First-principles data

r2SCAN+rVV10 with HSE06 band edges gives Cl incorporated on the S sublattice (ClS) in niobium trisulfide [P21/c, no. 14] (atomic position 4e: 0.13, 0.07, 0.92) a number of unpaired electrons (q = +1) of 0.00, a number of unpaired electrons (q = 0) of 1 and a number of unpaired electrons (q = -1) of 0.00.

r2SCAN+rVV10 predicts that Sr3Pd [Cmcm, no. 63] has an E_exf of 51.3 meV/Å², an E_exf per atom of 283 meV/atom, a monolayer density of states at the Fermi level of 0.74 per eV per atom, a monolayer work function of 2.79 eV and a layer height h from lowest to highest nucleus of 4.46 Å.

r2SCAN with HSE06 band edges predicts that Sb incorporated on the Sn sublattice (SbSn) in orthorhombic strontium stannate [Pnma, no. 62] (remark: further charges may be stable) has a trap level E_t − E_v (+/0) of 3.51 eV and a trap depth E_c − E_t (+/0) of 0.02 eV.

r2SCAN+rVV10 with HSE06 band edges gives Cr incorporated on the Cd sublattice (CrCd) in ordered CdTe0.2S0.8 [I-4m2, no. 119] (crystallographic site 2a located at 0, 0, 0) a PL FWHM (300 K, electron capture, initial charge +1) of 0.35 eV.